First-principles data

AgBSSe in I212121
functional: DFT (LDA)
remark: doubtful: it includes the strain energy of another functional's geometry
formation energy from the elements: -0.19 eV per atom

cubic MgAgPdZn in F-43m
functional: DFT-PBEsol
bulk modulus B0: 111 GPa

orthorhombic ordered Nb0.5Ta0.5Mo2 in Cmm2
functional: DFT-PBEsol
density of electronic states g(E) within roughly 0.2 eV on either side of the Fermi level: 0.544 states/eV per atom
GH: 101.7 GPa
Young's modulus E in the Hill approximation: 268.8 GPa
ħω_p (directional average): 7.301 eV
directionally averaged resistivity–mean free path product: 7.696 10⁻¹⁶ Ω m²
ν_VRH: 0.322

rhombohedral ordered Cd0.5Zn0.5Te in R3m
functional: MACE-MPA-0 (machine-learned potential)
cell volume per atom: 33.2 Å^3/atom

purple plague (AuAl2)
functional: HSEsol+SOC
density of electronic states g(E) within roughly 0.2 eV on either side of the Fermi level: 0.254 states/eV per atom
mean carrier speed at the Fermi energy: 11.67 10⁵ m/s

NaCl-type tin telluride
functional: DFT (r2SCAN)
remark: doubtful: the gap is so narrow that the bands may be crossed or inverted
calculated band gap: 0.13 eV
experiment: band gap 0.18 eV (NaCl type, 300 K)

trigonal YSc2S3 in P-3m1
functional: MS1
cell volume per atom: 19.0 Å^3/atom

tetragonal NbAg2Au in I4/mmm
functional: DFT (r2SCAN)
c13: 146.7 GPa
c33: 162.0 GPa
c44: 86.72 GPa
ν_VRH: 0.374
polycrystalline longitudinal sound velocity: 4.165 km s⁻¹
shear sound speed (polycrystalline): 1.867 km s⁻¹